AgBaCuS3SeSn (P1) | HSE06 | mean distance from Cu to its 5 nearest neighbours 2.727 Å
ordered CsNaMg0.5Zn0.5O2 (C2) | r2SCAN | mean electron effective mass 0.34 electron masses
Ge13C (I-4m2), +2% biaxial strain in the (001) plane, other dimensions held | HISS (remark: doubtful) | calculated band gap 0.33 eV
B2MgSe4 (I4/m) | r²SCAN+D3(BJ)-ATM | mean electron effective mass 0.49 electron masses
w-aluminum nitride, under biaxial strain of -2.25% in the (11-20) plane | HSE06 | calculated smallest direct gap 5.777 eV [measured: unstrained AlN (2H, P63mc): band gap 6.2 eV (300 K)]
PtCdAg2 (P-6m2) | r²SCAN+SOC | density of states within about 0.2 eV of the Fermi level 0.364 states/eV per atom | mean Fermi velocity 8.481 10⁵ m/s
ordered Cd0.5Hg0.5S (R3m), at 4.5 GPa | HSE06 | lattice constant a 4.088 Å | lattice constant c 39.97 Å | density 6.495 g/cm³ | mean distance to the nearest neighbour 2.500 Å | shortest distance from Cd to its first shell of neighbours 2.495 Å | longest distance from Cd to its first shell of neighbours 2.498 Å
cerium copper germanide (CeCuGe) (P63/mmc), under biaxial strain of +1.6% in the (0001) plane | HSE06 | calculated band gap 0.00 eV
Ca3Cl3S2SeTl3 (Cm), +2% [100] uniaxial strain | r²SCAN+rVV10 | longest distance from Se to its first shell of neighbours 3.065 Å | mean transverse strain -0.583 %
intermetallic ScIrNiIn (F-43m) | MACE-MPA-0 (machine-learned potential) (remark: without LO-TO splitting) | highest zone-center phonon frequency 204 cm⁻¹
intermetallic Lu2PdAg (P4/mmm) | r2SCAN (remark: doubtful) | lowest optical phonon at the zone centre (negative if imaginary) 67.90 cm⁻¹
nickel platinum fluoride (NiPtF6) (R-3) | r2SCAN | lowest optical phonon at the zone centre (negative if imaginary) 158.3 cm⁻¹
strontium manganese chloride (SrMn2Cl6) (P-31m) | HSE06 | elastic constant C33 41.89 GPa | elastic constant C44 17.03 GPa | largest spin moment on one atom 4.631 μB | Poisson's ratio (Hill average) 0.325 | longitudinal speed of sound in a polycrystal 4.281 km/s | transverse speed of sound in a polycrystal 2.178 km/s
sodium lanthanum ruthenium hydride (NaLaRuH6) (F-43m) | PBEsol (remark: without LO-TO splitting) | highest zone-center phonon frequency 1802 cm⁻¹
Al4As3Bi (P-43m) | HSE06 | lowest optical phonon at the zone centre (negative if imaginary) 73.77 cm⁻¹
LaCu2HgSi (I4mm) | PBEsol | density of states within about 0.2 eV of the Fermi level 0.482 states/eV per atom | elastic constant C11 177.9 GPa | elastic constant C12 48.22 GPa | elastic constant C13 83.61 GPa | elastic constant C33 121.6 GPa | elastic constant C44 -11.12 GPa
rubidium yttrium scandium selenide (Rb2YScSe4) (P2/m), +1.2% [001] uniaxial strain | PBEsol | energy relative to the unstrained cell 0.789 meV/atom | uniaxial stress, positive in tension 0.744 GPa
NaFeS3 (R-3) | PBEsol | formation energy -0.53 eV per atom
trilithium phosphate (I-42m) | SevenNet-0 (machine-learned potential) | formation energy -2.42 eV per atom [measured: Li3PO4 (phase not stated): formation enthalpy -2095.8 kJ/mol (298.15 K)]
yttrium aluminum oxide (YAl3O6) (R3), +1.5% [0001] uniaxial strain | r2SCAN | lowest optical phonon at the zone centre (negative if imaginary) 167.4 cm⁻¹ | mean electronic relative permittivity 3.473 | long-wavelength refractive index (mean over directions) 1.864 | birefringence (extraordinary less ordinary index) -0.032
Mg3Y (Pm-3m) | r2SCAN | calculated band gap 0.00 eV
ordered Mg0.4Cd0.2Zn0.4Se (I-4m2) | PBEsol (remark: without LO-TO splitting) | highest zone-center phonon frequency 333 cm⁻¹
cobalt aluminum germanide (Co2AlGe2) (P-3m1), lattice fixed to that of Co2AlSi2 | r2SCAN | resistivity at 300 K 8.9 μΩ cm
In2Ga2STeSe2 (Pm) | HISS (remark: doubtful: it includes the strain energy of another functional's geometry) | energy of mixing from In2Ga2SSe3 and In2Ga2STe3 in the Pm structure 7.341 meV/atom